DFT results

At the ωB97X-D3(BJ) level, gaseous WCl5(NEtMe)⁻ (doublet, anion of: pentachloro(ethylmethylamido)tungsten) shows a net atomic charge of tungsten in the Hirshfeld scheme of 0.47 e, a minimum Hirshfeld atomic charge q(Cl) of -0.35 e, a most positive Cl net atomic charge by Hirshfeld partitioning of -0.24 e, a Hirshfeld group charge of the methylethylamido (NMeEt) ligand of -0.17 e, an unpaired spin population on tungsten from Hirshfeld analysis of 0.82 and a lowest Hirshfeld spin population on a single Cl atom of 0.03. According to ωB97X-D3(BJ), gaseous WF4Cl⁻ (triplet, anion of: chlorotetrafluorotungsten) has a net atomic charge of tungsten in the Hirshfeld scheme of 0.55 e, a minimum Hirshfeld atomic charge q(F) of -0.36 e, a most positive F net atomic charge by Hirshfeld partitioning of -0.26 e, a net atomic charge of chlorine in the Hirshfeld scheme of -0.41 e, an unpaired spin population on tungsten from Hirshfeld analysis of 1.62 and a lowest Hirshfeld spin population on a single F atom of 0.06. According to ωB97X-D3(BJ), gaseous WCl4Br (name: bromotetrachlorotungsten) has a net atomic charge of tungsten in the Hirshfeld scheme of 0.49 e, a minimum Hirshfeld atomic charge q(Cl) of -0.17 e, a most positive Cl net atomic charge by Hirshfeld partitioning of -0.05 e, a net atomic charge of bromine in the Hirshfeld scheme of -0.05 e, an unpaired spin population on tungsten from Hirshfeld analysis of 0.76 and a lowest Hirshfeld spin population on a single Cl atom of 0.01. According to ωB97X-D3(BJ), gaseous WOF4 (name: tetrafluorooxotungsten) has a net atomic charge of tungsten in the Hirshfeld scheme of 1.01 e, a net atomic charge of oxygen in the Hirshfeld scheme of -0.25 e and a Hirshfeld partial charge on each fluorine atom of -0.19 e.